Calculated properties

a free-standing (001) film of 6 cation layers cut from polar orthorhombic (Pca21) HfO2, polar axis c, 1×2 cell, with 2 × (OH⁻ added on the positive face and H⁺ added on the negative face), doped with 1 La for Hf and 1 interstitial H per 52 Å² cell, dopants in the outermost cation layer at the polarization's negative face
functional: r2SCAN+rVV10
remark: not checked against measurements
solution energy (taking up hexagonal La2O3 and H2O and giving off monoclinic HfO2): -2.412 eV per La

slab model of the orthorhombic Pca21 Hf$_{0.5}$Zr$_{0.5}$O$_{2}$ (001) surface (free-standing, 6 cation layers), polar axis c, Hf and Zr in alternate planes, 1×2 cell, with 2 × (OH⁻ added on the positive face and H⁺ added on the negative face), doped with 1 La for Hf and 1 interstitial H per 53 Å² cell, dopants in the middle layers
functional: r2SCAN+rVV10
remark: not checked against measurements; includes a lasting rearrangement of the host
solution energy (taking up hexagonal La2O3 and H2O and giving off monoclinic HfO2): 0.038 eV per La